Computed values

GFN1-xTB (tight binding) run on ordered Ge0.5Si2.5N4 (No. 6), (001) biaxial strain, ε = +0.75% finished: hole effective mass (harmonic mean over directions) = 1.839 m_e, energy relative to the unstrained structure = 1.296 meV atom⁻¹, mean in-plane stress σ_∥ (positive = tensile) = 2.374 GPa
r2SCAN run on ordered SrHf0.5Ti0.5O3 (No. 12) (remark: doubtful) finished: hole effective mass (harmonic mean over directions) = 1.646 m_e